Simulation summary

compound, space group, system, theory, remark, result
tetragonal ZrO2 (zirconium oxide), "P42/nmc, no. 137", "(0 0 1) surface, tetragonal structure, 15.7 Å slab, relaxed in the 1×1 cell, cut between atomic planes 0.56 Å apart, with O outermost on both sides, for the Zr atom 0.94 Å below the outermost atom", r²SCAN, -, outward displacement from the bulk site 0.06 Å; lateral displacement from the bulk site 0.00 Å; Bader charge 2.61 e; shortest Zr-O distance 2.028 Å
cubic CoSi2 (cobalt silicide), "Fm-3m, no. 225", "(2 1 1) surface, fluorite-type structure, 16.3 Å slab, relaxed in the 1×1 cell, cut between atomic planes 1.08 Å apart, with Co and Si outermost on both sides, for the Si atom 0.01 Å below the outermost atom", r²SCAN, -, outward displacement from the bulk site -0.23 Å; lateral displacement from the bulk site 0.49 Å; Bader charge 0.28 e; shortest Si-Co distance 2.276 Å
tetragonal HfO2 (hafnium oxide), "P42/nmc, no. 137", "(1 0 0) surface, tetragonal structure, 17.9 Å slab, relaxed in the 1×1 cell, cut between atomic planes 1.79 Å apart, with Hf and O outermost on both sides, for the Hf atom 1.57 Å below the outermost atom", r²SCAN, may depend on the slab's thickness, outward displacement from the bulk site 0.42 Å; lateral displacement from the bulk site 0.78 Å; Bader charge 2.64 e; shortest Hf-O distance 2.026 Å
Ru, Fm-3m, "(311) surface, 16.0 Å slab, relaxed in the 1×1 cell, cut between atomic planes 1.14 Å apart, for the Ru atom 2.11 Å below the outermost atom", r²SCAN, r2SCAN probably overstates the clean faces' magnetism, outward displacement from the bulk site 0.01 Å; lateral displacement from the bulk site 0.01 Å; Bader charge 0.05 e; shortest Ru-Ru distance 2.54 Å